r2SCAN on HSE06 geometries predicts that vanadium (V, which isn't a vacancy) on Y's site in cubic Y2O3 (Ia-3) (charge -1, spin 3/2, on the Y site with 6 O at a mean 2.28 Å, about S6 symmetry, nucleus: V with 6 O at 2.27 Å, part of the defect and with the most spin) (remark: transition-metal guests' couplings missed their lab check; the orbital term is left out, and may be large) has an isotropic ⁵¹V hyperfine coupling a of -95.1 MHz and an axial ⁵¹V hyperfine coupling b (A∥ = a + 2b) of 4.27 MHz.
HSE predicts that vanadium (V, which isn't a vacancy) on Ga's site in InGaZnO4 (P2/m) (Ga and Zn ordered in rows, charge 0, spin 1, about Cs symmetry, nucleus: V with 5 O at 1.89 to 2.14 Å, part of the defect and with the most spin) (remark: transition-metal guests' couplings missed their lab check; the orbital term is left out, and may be large) has an isotropic ⁵¹V hyperfine coupling a of -122 MHz and an axial ⁵¹V hyperfine coupling b (A∥ = a + 2b) of 34.4 MHz.
HSE predicts that a vanadium atom occupying a silicon lattice site in 4H-SiC (4H polytype, charge 0, spin 1/2, on the quasi-cubic site of Si, about Cs symmetry, nucleus: V with 4 C at 1.95 to 1.99 Å, part of the defect and with the most spin) (remark: transition-metal guests' couplings missed their lab check; the orbital term is left out, and may be large) has an isotropic ⁵¹V hyperfine coupling a of -63.0 MHz and an axial ⁵¹V hyperfine coupling b (A∥ = a + 2b) of -92.1 MHz.